At the PET-OMAD-S (machine-learned potential) level, As substituting for S in a sheet of TaS2 (1 in 24) shows a substitution energy of 1.7 eV.

According to DFT-r2SCAN, Hg replacing In (site 2 of 3) in Cu$_4$In$_3$Sn in Pmm2 (1 of 12 replaced) has a substitution energy of 0.5 eV.

At the DFT-PBEsol level, Ta substituting for Sn in Ti3Sn in Pm-3m (1 in 8) shows a substitution energy of 1.2 eV.

According to DFT-PBEsol, Be substituting for Au in δ-AuSn in P63/mmc (1 in 16) has a substitution energy of 0.9 eV.

At the DFT-r2SCAN level, Pd replacing Pt in Rh$_7$Pt in Fm$\bar{3}$m (1 of 4 replaced) shows a substitution energy of 0.4 eV.

At the PET-OMat-S (machine-learned potential) level, Mn replacing Ge in WGe$_2$ (tungsten digermanide) in I4/mmm (1 of 18 replaced) shows a substitution energy of 0.8 eV.

According to DFT-PBEsol, Bi replacing Sn (site 6 of 6) in Si$_7$GeSn$_6$ in Imm2 (1 of 12 replaced) has a substitution energy of 1.0 eV.

At the vdW-DF-cx level, Mg replacing Sc (11-fold site) in Sc$_6$WSb$_2$ in P31m (1 of 18 replaced) (remark: doubtful: it includes the strain energy of another functional's geometry) shows a substitution energy of 1.0 eV.

According to SOGGA11, Ba replacing Sr in SrNi$_2$Si$_2$N in I4/mmm (1 of 5 replaced) (remark: doubtful: it includes the strain energy of another functional's geometry) has a substitution energy of 0.2 eV.

According to DFT-r2SCAN, Ni substituting for Au in BaAuCu in P-6m2 (1 in 8) (remark: doubtful) has a substitution energy of 1.7 eV.

According to DFT-HSE06, Zn replacing Cu in Hf$_3$Cu in P4/mmm (1 of 8 replaced) has a substitution energy of -0.2 eV.

At the DFT-PBEsol level, Y substituting for Hf (3-fold site) in Hf4BiAsP2 in P-6m2 (1 in 16) shows a substitution energy of -0.5 eV.

At the DFT (LDA) level, Bi substituting for Sb (site 3 of 3) in In2Al4As3Sb3 in P3m1 (1 in 12) (remark: doubtful: it includes the strain energy of another functional's geometry) shows a substitution energy of 0.5 eV.

According to DFT-PBEsol, Ga replacing Al (site 2 of 3) in InAl$_3$B$_2$As$_6$ in P1 (1 of 6 replaced) has a substitution energy of 0.2 eV.

According to DFT (LDA), In replacing Hg in Sr$_2$HgO$_2$Br$_2$ in C2/m (1 of 4 replaced) (remark: doubtful: it includes the strain energy of another functional's geometry) has a substitution energy of 0.4 eV.

At the r2SCAN+rVV10 level, Ag replacing Sb in tetradymite-type Sb$_2$SeTe$_2$ in R$\bar{3}$m (1 of 14 replaced) (remark: doubtful: it includes the strain energy of another functional's geometry) shows a substitution energy of 0.8 eV.

At the AM05 level, Al replacing Ga (site 1 of 2) in BaGa$_4$O$_7$ in Pmn2$_1$ (1 of 16 replaced) (remark: doubtful: it includes the strain energy of another functional's geometry) shows a substitution energy of -2.6 eV.

According to PET-OMAD-S (machine-learned potential), Cd replacing Ag in LaAgOSe in P4/nmm (1 of 8 replaced) (remark: doubtful: it relaxed to a cell whose proportions differ from the given one's by over 8%) has a substitution energy of 0.2 eV.

According to PET-OMAD-S (machine-learned potential), Zn replacing Sn (site 1 of 3) in Sr$_2$MgGa$_3$Sn$_4$ in C222 (1 of 12 replaced) (remark: doubtful) has a substitution energy of -0.1 eV.

According to r2SCAN+rVV10, Ca replacing Zn in kesterite Cu$_2$ZnGeTe$_4$ (1 of 4 replaced) (remark: doubtful: it includes the strain energy of another functional's geometry) has a substitution energy of -1.2 eV.

According to DFT-r2SCAN, Sb replacing Sn (8-fold site) in Ni$_6$Cu$_4$Sn$_3$Bi in Cm (1 of 9 replaced) has a substitution energy of -0.1 eV.

According to optPBE-vdW, Hg replacing Al in Rh$_3$Al in I4/mmm (1 of 8 replaced) (remark: doubtful: it includes the strain energy of another functional's geometry) has a substitution energy of 2.8 eV.

At the DFT-HSE06 level, Cd replacing Au in AuCuIn$_2$Te$_4$ in I$\bar{4}$ (1 of 5 replaced) (remark: doubtful) shows a substitution energy of 0.0 eV.

At the DFT-r2SCAN level, Hf substituting for V in Ag2VAsO6 in P-1 (1 in 4) (remark: doubtful) shows a substitution energy of -1.2 eV.